Calculations on RbCoRhF6 (space group Imma, #74) with PBE+U yield a net spin moment of 0.00 Bohr magnetons per atom.
Calculations on BaZrSi3O9 (space group P-6c2) (-3% biaxial strain in the (0001) plane) with GGA-PBE yield a volume per atom of 14.2 Å³ per atom.